GGA-PBEsol gives PtTiSi (space group F-43m) (fixed HfPtSi cell) a ⟨d<sub>NN</sub>⟩ of 2.614 Å and a mean bond length between the Ti site and its 4 nearest neighbours of 2.614 Å.

GGA-PBEsol gives Al<sub>2</sub>NiPt (space group P4/mmm) (shear strain of +2.25% between the [010] and [001] directions) a ⟨d<sub>NN</sub>⟩ of 2.518 Å, a shortest bond length from Ni to its first coordination sphere of 2.486 Å and a longest Ni bond length in the first coordination shell of 2.524 Å.

r²SCAN gives chromium vanadate (CrVO<sub>4</sub>) (space group Cmcm) (fixed CrPO<sub>4</sub> cell) a ⟨d<sub>NN</sub>⟩ of 1.732 Å and a mean bond length between the V site and its 4 nearest neighbours of 1.704 Å.

GGA-PBEsol predicts that Ru<sub>3</sub>Ge (space group Pm-3m) (fixed Fe<sub>3</sub>Ge cell) has a ⟨d<sub>NN</sub>⟩ of 2.543 Å and a mean bond length between the Ru site and its 12 nearest neighbours of 2.543 Å.

LDA predicts that a 2D form of TiPbBr<sub>6</sub> (uniaxial strain of +1.6% parallel to the shortest primitive vector) has a ⟨d<sub>NN</sub>⟩ of 2.541 Å, a vertical distance between the top and bottom atoms of 2.970 Å, a shortest bond length from Ti to its first coordination sphere of 2.484 Å, a longest Ti bond length in the first coordination shell of 2.494 Å and an in-plane transverse strain of -1.140 %.

GGA-PBEsol gives α-PbF2 (space group Pnma) (+3.6% biaxial strain in the (001) plane, other dimensions held) a ⟨d<sub>NN</sub>⟩ of 2.413 Å, a shortest bond length from F to its first coordination sphere of 2.374 Å and a longest F bond length in the first coordination shell of 2.661 Å.

LDA predicts that NbAlPb<sub>2</sub>O<sub>6</sub> (space group Pmm2) (+1.5% equibiaxial strain in (001), other strain components zero) has a ⟨d<sub>NN</sub>⟩ of 2.043 Å, a shortest bond length from Al to its first coordination sphere of 1.926 Å and a longest Al bond length in the first coordination shell of 2.007 Å.

GGA-PBE predicts that tetragonal indium monotelluride (space group I4/mcm) (uniaxial ε_[110] = -2.25%, ε<sub>⊥</sub> = 0) has a ⟨d<sub>NN</sub>⟩ of 3.028 Å, a shortest bond length from Te to its first coordination sphere of 2.846 Å and a longest Te bond length in the first coordination shell of 2.852 Å.

GGA-PBEsol predicts that Al<sub>2</sub>CoCu (space group P4/mmm) (fixed TiCoAl<sub>2</sub> cell) has a ⟨d<sub>NN</sub>⟩ of 2.666 Å and a mean bond length between the Cu site and its 12 nearest neighbours of 2.682 Å.

LDA predicts that Cr<sub>3</sub>Ti<sub>3</sub>S (space group Cm) (+2.4% equibiaxial strain in (010), other strain components zero) has a ⟨d<sub>NN</sub>⟩ of 2.309 Å, a shortest bond length from Ti to its first coordination sphere of 2.399 Å and a longest Ti bond length in the first coordination shell of 3.141 Å.

GGA-PBEsol gives VHfO<sub>4</sub> (space group P-4m2) (remark: doubtful) a ⟨d<sub>NN</sub>⟩ of 1.976 Å.

GGA-PBE predicts that NbV<sub>2</sub>N<sub>3</sub> (space group P-6m2) (fixed Ta<sub>2</sub>NbN<sub>3</sub> cell) has a ⟨d<sub>NN</sub>⟩ of 2.221 Å and a mean bond length between the V site and its 6 nearest neighbours of 2.208 Å.

GGA-PBE predicts that Zr<sub>2</sub>Hf<sub>3</sub>C<sub>2</sub>N<sub>3</sub> (space group Cm) (+3% equibiaxial strain in (100), other strain components zero) has a ⟨d<sub>NN</sub>⟩ of 2.307 Å, a shortest bond length from Zr to its first coordination sphere of 2.334 Å and a longest Zr bond length in the first coordination shell of 2.432 Å.

GGA-PBEsol gives a 2D form of chromium(III) oxychloride (CrOCl) a ⟨d<sub>NN</sub>⟩ of 2.079 Å, a vertical distance between the top and bottom atoms of 5.041 Å, an a of 3.160 Å, a unit-cell parameter b of 3.834 Å and a mean bond length between the Cr site and its 4 nearest neighbours of 1.990 Å.

GGA-PBE gives In<sub>2</sub>Au (space group R3m) (uniaxial ε_[0001] = +1.5%, ε<sub>⊥</sub> = 0) a ⟨d<sub>NN</sub>⟩ of 2.894 Å, a shortest bond length from In to its first coordination sphere of 2.894 Å and a longest In bond length in the first coordination shell of 2.896 Å.

GGA-PBE predicts that beta-cristobalite silica (space group I-42d) (+1% equibiaxial strain in (001), other strain components zero) has a ⟨d<sub>NN</sub>⟩ of 1.626 Å, a shortest bond length from Si to its first coordination sphere of 1.626 Å and a longest Si bond length in the first coordination shell of 1.626 Å.